At the PET-OMat-S (machine-learned potential) level, Pd₃Yb (space group No. 221) shows a longitudinal wave speed c_L in a polycrystal of 4.171 km s⁻¹, a polycrystalline transverse sound velocity of 2.192 km s⁻¹ and a Debye temperature (elastic) of 283.3 K.

At the r²SCAN level, YLa₄Se₅ (space group No. 139) shows a lattice parameter a of 4.274 Å and a lattice parameter c of 30.21 Å.

According to r²SCAN, the (001) surface of Al₄Cu₂Co (space group No. 12) (d_slab = 8.0 Å) has a mean nearest-neighbour (NN) spacing of 2.472 Å, a separation of the film's two opposite outermost atomic planes of 6.558 Å and a shortest interatomic distance of 2.427 Å.

According to HISS+SOC, the (100) surface of BiSr₄Te₂Br (space group No. 139) (d_slab = 13.2 Å) has a calculated band gap of 1.49 eV.

According to BEEF-vdW, the (100) surface of U2Ni2Sn (space group P4/mbm) (6.7 Å film) has an electronic density of states near the Fermi level (within about 0.2 eV) of 1.933 states/eV per atom, a spin polarisation in the vicinity of the Fermi level of 40.42 % and a largest on-site spin moment of 2.034 Bohr magnetons.

At the LDA level, the (100) surface of HfMg₂O₄ (space group No. 12) (d_slab = 5.3 Å) shows a VBM depth below vacuum of 6.23 eV.

According to PBEsol, the (110) surface of SnCaSr (space group No. 216) (d_slab = 8.2 Å) (remark: doubtful: the gap is so narrow that the bands may be crossed or inverted) has a calculated lowest direct bandgap of 0.237 eV.

At the r²SCAN level, the (112̄0) surface of VB₃ (space group No. 166) (d_slab = 4.4 Å) shows an electron work function of 4.85 eV.

At the r2SCAN-L level, Al₁₂NiRu (space group No. 38) shows an electronic density of states near the Fermi level (within about 0.4 eV) of 0.396 states/eV per atom.

At the PET-MAD-S 1.6 (machine-learned potential) level, a neutral Ga_As center in Ga₄NP₂As (space group No. 156) (32-atom host supercell, chemical potentials taken from the elemental phases) shows a formation energy E_f of 1.82 eV.

According to HSE06, Ca substituting for Sr (3-fold site) in Sr2ZnAsBi (space group P-1) (1 in 12) has an energy of substitution of 0.19 eV.

According to HSE06, the (001) surface of Zn₃Fe₄ (space group No. 139) (d_slab = 10.0 Å) has an electronic density of states near the Fermi level (within about 0.2 eV) of 0.345 states/eV per atom, a spin polarisation in the vicinity of the Fermi level of -21.64 % and a largest on-site spin moment of 2.934 Bohr magnetons.

According to HSE06, In substituting for Mg in MgFePd6 (space group P4/mmm) (1 in 4) has an electronic density of states near the Fermi level (within about 0.4 eV) of 0.468 states/eV per atom, a spin polarisation in the vicinity of the Fermi level of -37.36 %, a net spin magnetic moment per cell of 19.61 Bohr magnetons and a largest on-site spin moment of 3.834 Bohr magnetons.

According to TM, the (10-11) surface of Mo6Ni7 (space group R-3m) (12.1 Å film) has an electronic density of states near the Fermi level (within about 0.2 eV) of 1.284 states/eV per atom.

At the r2SCAN+SOC level, a neutral Mo-on-Nb antisite in NbVMo2 (space group Fm-3m) (32-atom cell, from the pure elements) shows a formation energy E_f of -0.08 eV.

According to PET-OMat-S (machine-learned potential), PdPt₄La (space group No. 191) has an E_f of -0.76 eV/atom.

At the PBEsol+DMFT level, a Ni_Si center in ilmenite-type ZnSiO₃ (on 1 of 14 sublattice sites) shows a highest long-lived on-site d-electron moment in the paramagnetic (PM) phase of 0.054 Bohr magnetons and a max. d-shell μ_inst of 1.174 Bohr magnetons.

At the N12 level, PtAl4Si (space group R-3m) shows an electronic density of states near the Fermi level (within about 0.2 eV) of 0.304 states/eV per atom.

According to LDA, a neutral Vac_O center (site 2 of 4) in NbTaSc₂O₈ (space group No. 5) (24-atom host supercell, chemical potentials taken from the elemental phases) (remark: doubtful: it includes the strain energy of another functional's geometry) has a formation energy E_f of 6.11 eV.

At the r²SCAN level, Sc₄Y (space group No. 87) shows a cell volume per atom of 26.6 Å3/atom.

At the PBEsol level, a P_Sb center (site 2 of 3) in Ga₃InAsSb₃ (space group No. 6) (on 1 of 12 sublattice sites) shows an electronic density of states near the Fermi level (within about 0.4 eV) of 0.060 states/eV per atom.

According to r²SCAN, the (110) surface of PdMg₅ (space group No. 123) (d_slab = 9.1 Å) has a mean nearest-neighbour (NN) spacing of 2.890 Å, a separation of the film's two opposite outermost atomic planes of 6.893 Å and a shortest interatomic distance of 2.609 Å.

According to PBEsol, a neutral Vac_Hg center (next to 4 S) in Zn₅Hg₃S₄Te₄ (space group No. 6) (32-atom host supercell, chemical potentials taken from the elemental phases) (remark: doubtful) has a formation energy E_f of 1.63 eV.

At the LDA level, the (100) surface of LiCl (space group No. 136) (d_slab = 13.1 Å) (remark: doubtful: it includes the strain energy of another functional's geometry) shows a surface energy γ of 0.22 J m-2.

According to PBEsol, Sn₃Sc₁₀Sb₃ (space group No. 157) has an electronic density of states near the Fermi level (within about 0.4 eV) of 0.823 states/eV per atom.

At the mBEEF level, the (001) surface of In₆Pt₄Ba (space group No. 121) (d_slab = 14.9 Å) shows an electronic density of states near the Fermi level (within about 0.2 eV) of 0.487 states/eV per atom.

According to HSE06, a Se_As center (next to 2 Al and 2 B) in Al₂BAs₃ (space group No. 44) (on 1 of 27 sublattice sites) has a calculated maximum gap around the Fermi energy of 0.776 eV, a calculated HOMO-LUMO gap of 0.535 eV, a net spin magnetic moment per cell of 1 Bohr magnetons and a largest on-site spin moment of 0.244 Bohr magnetons.

At the r2SCAN+SOC level, CuTaGe (space group No. 62) shows an electronic density of states near the Fermi level (within about 0.4 eV) of 0.193 states/eV per atom.

At the PBEsol level, the (110) surface of PtTa (space group No. 63) (d_slab = 10.8 Å) shows a surface energy γ of 2.43 J m-2.

At the OFR2 level, a neutral Ag-on-Mg antisite in MgAg2Cu (space group I-4m2) (36-atom cell, from the pure elements) (remark: doubtful: it includes the strain energy of another functional's geometry) shows a formation energy E_f of 0.61 eV.

According to r2SCAN-L, Ti₂PdGe₂ (space group No. 127) has an electronic density of states near the Fermi level (within about 0.2 eV) of 0.657 states/eV per atom.

According to MS-PBEl, Ni3AuInBi (space group P3m1) has an electronic density of states near the Fermi level (within about 0.2 eV) of 0.455 states/eV per atom.